{"compound": "S5 Sn4 Te3", "space_group": "P3m1", "method": "HSE06+D3(BJ)", "density of states within about 0.4 eV of the Fermi energy [states/eV per atom]": 0.171}
{"compound": "BaAu2SnSb", "space_group": "I-4m2", "system": "neutral Sb-on-Sn antisite, 25-atom cell", "method": "r2SCAN", "density of states within about 0.4 eV of the Fermi energy [states/eV per atom]": 0.387}
{"compound": "MnPt7", "space_group": "I4/mmm", "system": "neutral Mn vacancy, 32-atom cell", "method": "HSE03", "density of states within about 0.4 eV of the Fermi energy [states/eV per atom]": 0.777, "spin polarization ratio near the Fermi energy [%]": -11.88, "max. atomic spin moment ms [μB]": 4.487}
{"compound": "Se4 Ti1 Zr1", "space_group": "P2/m", "system": "Rh_Ti center, 12.5% Rh-doped", "method": "rVV10", "density of states within about 0.4 eV of the Fermi energy [states/eV per atom]": 0.238}